| compound | symmetry | system | theory | result |
|---|---|---|---|---|
| CaPd₃ZnAl | No. 10 | - | PET-OMat-S (machine-learned potential) | G_Hill 41.89 GPa; modulus of elasticity (Hill average) 110.0 GPa; Voigt-Reuss-Hill Poisson ratio ν_VRH 0.312; aggregate compressional wave velocity VP 4.702 km s⁻¹; transverse elastic wave velocity in the polycrystal 2.456 km s⁻¹; Debye temperature ΘD from the average sound velocity 312.1 K |
| MgVO₂ | No. 12 | +1% uniaxial strain along [100] | PBEsol+U | magnetic moment per atom 0.0 μ_B/atom |
| Pt₂CuAu | No. 139 | on the lattice of Pt2CuZn | HSE12s | electronic DOS in a window of about ±0.2 eV centered on the Fermi energy 0.564 states/eV per atom; ⟨vF⟩ 5.115 10⁵ m/s |
| Ta₃MoGe₂C₂ | No. 156 | - | r2SCAN+SOC | electronic DOS in a window of about ±0.2 eV centered on the Fermi energy 0.354 states/eV per atom |